According to HSE06 ΔSCF on r2SCAN+rVV10 geometries, an S atom (bonded to 2 H, and to Hf of the surface; donating an H bond to O) of intact adsorbed H2S on monoclinic HfO2(001) after amination, with bridge-bonded NH2 at 3.8 nm⁻² and bridge-bonded OH at 3.8 nm⁻² (surface coverage 0.95 nm⁻²) (remark: not checked against measurements; the surface is metastable, as it has a lower form) has a S 2p3/2 binding energy shift relative to S bonded to 2 H in gas-phase H2S of -1.69 eV.